- Ag5Ba (F-43m): PBEsol+SOC density of states within about 0.2 eV of the Fermi level 0.605 states/eV per atom
- MgBa2S2Cl2 (I4/mmm): GGA-PBEsol mean electronic relative permittivity 4.154, long-wavelength refractive index (mean over directions) 2.038
- Ca4Mg4SeSTe6 (Pm): PET-MAD-S 1.6 (machine-learned potential) volume 34 Å³ per atom
- ScYSi2 (Amm2), at the lattice parameters of YScGe2: MS-B86bl density of states within about 0.2 eV of the Fermi level 0.549 states/eV per atom, mean Fermi velocity 4.213 10⁵ m/s
- CuPd2As (Fm-3m): HISS+SOC calculated band gap 0.0 eV
- ScClIBr (C2): r2SCAN+D3(BJ) volume 33 Å³ per atom
- Ga3BP4 (R3m): EV93 mean electron mass 0.26 electron masses
- TaSi (Cmcm): LDA (remark: doubtful) mean Fermi velocity 5.465 10⁵ m/s
- Cd4S2SeTe (I-42m): rSCAN (remark: doubtful: it includes the strain energy of another functional's geometry) energy of formation -0.7 eV per atom
- B19 TiPt (Pmma): HSE06 energy of formation -1.0 eV per atom
- Zn4Rh2ScLa5 (I4mm): HISS+SOC (remark: doubtful: the cell and its end members may not have kept one structure) energy of mixing from Sc3RhZn2 and La3RhZn2 in the P4/mmm structure 41.48 meV/atom
- NbTaHfC3 (P3m1), (11-20) in-plane biaxial strain of +2.4%, no out-of-plane cell relaxation: r²SCAN density of states within about 0.2 eV of the Fermi level 0.279 states/eV per atom, Drude plasma energy (mean over directions) 5.414 eV, resistivity times mean free path, ρλ (mean over directions) 12.34 10⁻¹⁶ Ω m², mean in-plane stress, positive in tension 15.62 GPa